Simulation summary

[PET-OMat-S (machine-learned potential)] CaCr2As2 (P-3m1, no. 164) (remark: not the ground state): K_0 = 48 GPa
[PBEsol] AlGaNb2O8 (Cm): K_0 = 183 GPa
[PBEsol] rock-salt YSb (Fm-3m): K_0 = 65 GPa [lab value: bulk modulus = 66 GPa (NaCl type)]
[HSE06] ScCu4Zn (F-43m, no. 216): K_0 = 111 GPa
[PET-OMat-S (machine-learned potential)] CaFeRuGe2 (I-4m2, no. 119): K_0 = 94 GPa
[HSE06] NbVMo2 (Fm-3m, no. 225): K_0 = 242 GPa
[PBEsol] Zr2Nb2CN (P2/m, no. 10): K_0 = 193 GPa
[PET-OMAD-S (machine-learned potential)] TiRuAl2 (P4/mmm, no. 123): K_0 = 132 GPa
[PBEsol] MgLaNO (P4/mmm, no. 123): K_0 = 126 GPa
[PET-OMAD-S (machine-learned potential)] ordered Mg1.75Zn0.25Ge (P-43m, no. 215): K_0 = 52 GPa
[PET-OMAD-S (machine-learned potential)] Mg2LuAs2 (P-3m1, no. 164): K_0 = 61 GPa
[PBEsol] AlIrZn2 (I-4m2, no. 119): K_0 = 172 GPa
[MACE-MPA-0 (machine-learned potential)] Ta4NiAl (I422, no. 97): K_0 = 206 GPa
[PBEsol] LiZrIrGe (F-43m, no. 216): K_0 = 162 GPa
[PBEsol] Hf3VO8 (Immm, no. 71): K_0 = 223 GPa
[PET-OMat-S (machine-learned potential)] Nb2Pb (I4/mmm): K_0 = 130 GPa
[PBEsol] Ag2ZnSiS2Se2 (Fmm2): K_0 = 67 GPa
[PET-OMAD-S (machine-learned potential)] ordered Zn0.25Cd0.75Te0.75Se0.25 (R3m, no. 160): K_0 = 44 GPa
[PBEsol] WNb2C2Si (P63/mmc): K_0 = 256 GPa
[PBEsol] Cs2PdI6 (Fm-3m): K_0 = 12 GPa
[PBEsol] CaPbF6 (R-3) (remark: doubtful: it relaxed to a cell whose proportions differ from the given one's by over 8%): K_0 = 7 GPa
[rVV10] TiSnPtS6 (P3m1, no. 156): K_0 = 44 GPa
[HSE06] Ni5Al4Si (P4/mmm, no. 123): K_0 = 178 GPa
[PBEsol] KLiAgVTe4 (I-4, no. 82): K_0 = 21 GPa